Computed values

Within DFT-LDA, a freestanding sheet of germanium(IV) selenide (in the unit cell of HfSe2) is found to have a work function φ of 6.1 eV.

A freestanding sheet of chromium ditelluride was studied in HSE06 hybrid DFT (remark: doubtful: this k-mesh is coarse for a metal), where its work function φ equals 5.9 eV.

A freestanding sheet of MoReS4 (uniaxial strain εyy = -0.8%, y in-plane and ⊥ shortest lattice vector) was studied in GGA-PBE, where its work function φ equals 4.3 eV.

A freestanding sheet of Se4SnZr was studied in WC, where its work function φ equals 5.9 eV.

A freestanding sheet of MoS4V was studied in DFT-LDA, where its work function φ equals 6.2 eV.

Within r2SCAN meta-GGA, a sheet of ZrTe2 (on the lattice of TiTe2) is found to have a work function φ of 4.8 eV.

A sheet of MoPtS2Te2 was studied in GGA-PBE (remark: doubtful), where its work function φ equals 4.2 eV.

Within DFT-LDA, a freestanding sheet of vanadium(IV) selenide (remark: doubtful) is found to have a work function φ of 5.2 eV.

Within PBE+D3(BJ), a sheet of CuSnO2 (+1% uniaxial strain along a shortest lattice vector) (remark: doubtful) is found to have a work function φ of 4.9 eV.

A freestanding sheet of GeSSe was studied in DFT-LDA (remark: doubtful), where its work function φ equals 6.0 eV.

Within GGA-PBE, a sheet of TiVTe4 is found to have a work function φ of 4.7 eV.

A freestanding sheet of ordered TiS0.5Se1.5 was studied in GGA-PBEsol (remark: doubtful), where its work function φ equals 5.4 eV.